Computed values

Formula; Space group; Case; Method; Remark; Result
HfPdSi; P-62m; -; r²SCAN; -; "density of states within about 0.2 eV of the Fermi level 0.348 states/eV per atom; shear modulus (Hill average) 84.32 GPa; Young's modulus (Hill average) 218.8 GPa; energy relative to the Pnma structure 47.73 meV/atom; Poisson's ratio (Hill average) 0.297; longitudinal speed of sound in a polycrystal 5.204 km/s"
La3Te2S; #164; -; SCAN+rVV10; -; density of states within about 0.2 eV of the Fermi level 0.649 states/eV per atom
rock-salt LaO; Fm-3m; +3% biaxial strain in the (001) plane, other dimensions held; r²SCAN; -; "density of states within about 0.2 eV of the Fermi level 0.540 states/eV per atom; mean Fermi velocity 6.685 10⁵ m/s; Drude plasma energy (mean over directions) 6.362 eV; Drude plasma energy (in the basal plane) 6.324 eV; Drude plasma energy (along c) 6.438 eV; resistivity times mean free path, ρλ (mean over directions) 9.094 10⁻¹⁶ Ω m²"
NbTi2B2; #127; using the Ti2VB2 cell parameters; HSE; -; density of states within about 0.2 eV of the Fermi level 0.587 states/eV per atom
Ag3PdSc4; #123; -; HSE12s; -; density of states within about 0.2 eV of the Fermi level 0.645 states/eV per atom
FeCrV2; #225; -; HISS; -; "density of states within about 0.2 eV of the Fermi level 0.185 states/eV per atom; mean Fermi velocity 4.403 10⁵ m/s"
HfAlC2; P4/mmm; -; r²SCAN+rVV10; -; "density of states within about 0.2 eV of the Fermi level 0.579 states/eV per atom; mean Fermi velocity 4.607 10⁵ m/s"
Sn7C; #25; -; HSE; -; density of states within about 0.2 eV of the Fermi level 0.089 states/eV per atom
Al5AuLa; #123; -; r²SCAN+SOC; -; density of states within about 0.2 eV of the Fermi level 0.268 states/eV per atom
VMo2W3; P4/mmm; -; HSE; -; "density of states within about 0.2 eV of the Fermi level 0.365 states/eV per atom; shear modulus (Hill average) 133.2 GPa; Young's modulus (Hill average) 347.5 GPa; elastic constant C11 526.8 GPa; elastic constant C12 185.1 GPa; elastic constant C13 179.7 GPa"
Ti2SiMoC4; #156; -; mBEEF; -; density of states within about 0.2 eV of the Fermi level 0.261 states/eV per atom
Ta5VCN2; P3m1; -; SCAN; doubtful; density of states within about 0.2 eV of the Fermi level 0.410 states/eV per atom
Al4Cu2Rh; #166; -; HSE; -; density of states within about 0.2 eV of the Fermi level 0.369 states/eV per atom
Al3PdRu2; #65; -; HSE; -; density of states within about 0.2 eV of the Fermi level 0.164 states/eV per atom
ZnCuLaMg; #216; using the MgScCuZn cell parameters; rev-vdW-DF2; -; "density of states within about 0.2 eV of the Fermi level 0.317 states/eV per atom; mean Fermi velocity 5.254 10⁵ m/s"
Ga3AsBi2; #119; -; BEEF-vdW; -; density of states within about 0.2 eV of the Fermi level 0.121 states/eV per atom